Computed values

amorphous SiO2 with 4.1 OH per nm², reaction O-H* + RuCp2 → O-Ru(C5H5)* + CpH (RuCp2 = bis(cyclopentadienyl)ruthenium) at a full inhibitor layer of bis(dimethylamino)dimethylsilane (bound by SiMe2(NMe2)2 + H* → SiC4H12N* + C2H7N; 2.1 per nm²), 1.45 nm² cell, gas at 10 Pa by transition-state theory on HSE06-D3(BJ)//r2SCAN+rVV10 (remark: not checked against measurements; one patch of a glass that a learned potential made; the separated products may be too high; the slab has a lower form; with estimated vibrations) => Arrhenius activation energy of desorption of the gaseous product (250 °C) 0.90 eV, log10 of the rate constant of desorption of the gaseous product in s⁻¹ (250 °C) 9.3
amorphous Ta2O5 with 4.7 OH per nm², reaction O-H* + HfCl4 → O-HfCl3* + HCl, 1.27 nm² cell, gas at 10 Pa by transition-state theory on rev-vdW-DF2//r2SCAN+rVV10 (remark: not checked against measurements; one patch of a glass that a learned potential made; other bonds change too; the slab has a lower form; with estimated vibrations) => Arrhenius activation energy of desorption of the gaseous product (250 °C) 0.28 eV, log10 of the rate constant of desorption of the gaseous product in s⁻¹ (250 °C) 12.8
NH2/NH-terminated amorphous Si3N4 (4.3 NH2/nm², 4.3 NH/nm²), reaction C5H9O2* + H2 → tBuCOOH + H* at a full inhibitor layer of pivalic acid (bound by tBuCOOH + NH2* → C5H9O2* + NH3; 3.4 per nm²), 1.16 nm² supercell, gas pressure 10 Pa by transition-state theory on HSE06-D3(BJ)//r2SCAN+rVV10 (remark: r2SCAN+rVV10 missed its lab check on layers' densities and losses; its edge-sharing tetrahedra may be unusually reactive; one patch of a glass that a learned potential made; the slab has a lower form) => Arrhenius activation energy of desorption of the gaseous product (250 °C) 0.88 eV, log10 of the rate constant of desorption of the gaseous product in s⁻¹ (250 °C) 8.7
amorphous HfO2 with 6.7×10¹⁴ OH/cm², reaction O-H* + Ru(EtCp)2 → O-Ru(EtCp)* + EtCpH (Ru(EtCp)2 = bis(ethylcyclopentadienyl)ruthenium), 1.19 nm² supercell, gas pressure 10 Pa by transition-state theory on ωB97M-V//r2SCAN+rVV10 (remark: not checked against measurements; one patch of a glass that a learned potential made) => Arrhenius activation energy of desorption of the gaseous product (250 °C) 1.03 eV, log10 of the rate constant of desorption of the gaseous product in s⁻¹ (250 °C) 8.8
amorphous TiO2 with 4.1×10¹⁴ OH/cm², reaction O-H* + Ru(EtCp)(dmpd) → O-Ru(EtCp)* + Hdmpd (Ru(EtCp)(dmpd) = (2,4-dimethylpentadienyl)(ethylcyclopentadienyl)ruthenium), 1.46 nm² supercell, gas pressure 10 Pa by transition-state theory on rev-vdW-DF2//r2SCAN+rVV10 (remark: not checked against measurements; one patch of a glass that a learned potential made) => Arrhenius activation energy of desorption of the gaseous product (250 °C) 1.65 eV, log10 of the rate constant of desorption of the gaseous product in s⁻¹ (250 °C) 4.5
amorphous Al2O3 with 7.2×10¹⁴ OH/cm², reaction O-H* + Ru(EtCp)2 → O-Ru(EtCp)* + EtCpH (Ru(EtCp)2 = bis(ethylcyclopentadienyl)ruthenium) at a full inhibitor layer of (dimethylamino)trimethylsilane (bound by SiMe3(NMe2) + H* → SiC3H9* + C2H7N; 2.7 per nm²), less one molecule per cell,, 1.11 nm² supercell, gas pressure 10 Pa by transition-state theory on HSE06-D3(BJ)//r2SCAN+rVV10 (remark: not checked against measurements; one patch of a glass that a learned potential made; the slab has a lower form; with estimated vibrations) => Arrhenius activation energy of desorption of the gaseous product (250 °C) 1.14 eV, log10 of the rate constant of desorption of the gaseous product in s⁻¹ (250 °C) 9.2
bare TiN(100), reaction [C6H6N]* + Mo(PhEt)2 → [C6H6N]Mo(PhEt)* + PhEt (Mo(PhEt)2 = bis(ethylbenzene)molybdenum) at a full inhibitor layer of aniline (bound by aniline → C6H6N* + ½ H2; 4.5 per nm²), less one molecule per cell,, 1.78 nm² cell, gas at 10 Pa by transition-state theory on r2SCAN+rVV10 (remark: not checked against measurements; with estimated vibrations) => Arrhenius activation energy of desorption of the gaseous product (250 °C) 0.69 eV, log10 of the prefactor of desorption of the gaseous product in s⁻¹ (250 °C) 16.2, log10 of the rate constant of desorption of the gaseous product in s⁻¹ (250 °C) 9.5